Calculated properties

A surface Y atom (bonded to 5 O, and to Br of the adsorbate; 0.9 Å below the adsorbate-free surface's top heavy atom; one of 3 alike) beside reacted HBr (split into Br (on Y) and H (on O)) on adsorbate-free Y$_2$O$_3$(111) in the bixbyite structure (surface coverage 0.52 nm⁻²) was studied in HSE06 ΔSCF on r²SCAN+rVV10 geometries (remark: its lab check passed, but had no case like this; its calibration, in a metal, may not carry over; other products may be lower; less sure for a transition metal in a compound), where its core-level Y 3d5/2 binding energy (from the vacuum level of the adsorbate-free surface, calibrated to one measured line) equals 161.15 eV.